We ran DFT-PBE on Eu3Ta2O3N4 in I4/mmm and found that its magnetic moment is 1.6 μB per atom.